Si4 Ta1 W1 in P4/mmm was studied in PET-OMat-S (machine-learned potential), where its formation energy from the elements equals -0.37 eV/atom. A neutral vacancy on the Sc sublattice in O4 Sc2 Sr1 in Cmcm (42-atom cell) was studied in LDA, where its total magnetization of the cell equals 3 μ_B and its highest spin magnetic moment among all atomic sites equals 0.700 μ_B. Within vdW-DF3-opt1, PdW31 in Fm-3m is found to have an electronic density of states near the Fermi level (within about 0.4 eV) of 0.545 states/eV per atom. Zn substituting for Ga in LaPdGa in P31m (1 in 9) was studied in r²SCAN, where its electronic density of states near the Fermi level (within about 0.4 eV) equals 0.599 states/eV per atom. An Ir atom occupying an Y lattice site in B6 Y1 in Pm-3m (1 in 4) was studied in GGA-PBEsol, where its substitution energy E_sub equals 5.24 eV. Within HISS, a sheet of H1 I1 Sr1 in P4/nmm (2 layers) is found to have a computed bandgap of 5.19 eV. The (10-10) surface of ScHf2N3 in P-3m1 (5.5 Å film) was studied in r2SCAN+SOC, where its electronic density of states near the Fermi level (within about 0.2 eV) equals 0.342 states/eV per atom. the Bi1 Cu1 Se3 Sn1(010) surface in P2₁/m (8.1 Å film) was studied in HSE, where its computed bandgap equals 1.19 eV. Cd3 N6 Ta2 Zn1 in C2/m was studied in vdW-DF-C09, where its electron effective mass m* equals 0.56 m₀. Cd4 S5 Se3 Sn2 in Pm was studied in optPBE-vdW (remark: doubtful: it includes the strain energy of another functional's geometry), where its ΔE_mix vs. I-42m Cd₂SnSe₄ and I-42m Cd₂SnS₄ equals 1.948 meV per atom. A neutral As-on-Ti antisite defect in As3 Ti4 in I-43d (28-atom cell, As-rich) was studied in LDA (remark: doubtful: it includes the strain energy of another functional's geometry), where its defect formation energy equals 0.60 eV. Within BEEF-vdW, a neutral vacancy on the Y sublattice in Y2 Zn3 Zr1 in P-3m1 (36-atom cell) is found to have an electronic density of states near the Fermi level (within about 0.4 eV) of 0.978 states/eV per atom. A Se atom occupying a Br lattice site in Br2 I2 Pt1 in C2/m (1 in 10) was studied in HSE06+D3(BJ), where its computed maximum gap around the Fermi energy equals 0.524 eV, its computed gap between the highest occupied and lowest unoccupied levels equals 0.524 eV, its total magnetization of the cell equals 1 μ_B and its highest spin magnetic moment among all atomic sites equals 0.580 μ_B. Ga substituting for Au in Sc2AuAg3 in P4mm (1 in 4) was studied in HSE (remark: doubtful), where its substitution energy E_sub equals 0.62 eV. Within LDA (VWN), As2 Ca1 Ge2 in R-3m is found to have a computed bandgap of 0.00 eV. A Cr atom occupying a vanadium lattice site in C1 S1 V2 in P6₃/mmc (1 in 16) was studied in r²SCAN, where its electronic density of states near the Fermi level (within about 0.4 eV) equals 0.637 states/eV per atom, its near-E_F spin polarization equals 6.10 % and its highest spin magnetic moment among all atomic sites equals 2.245 μ_B.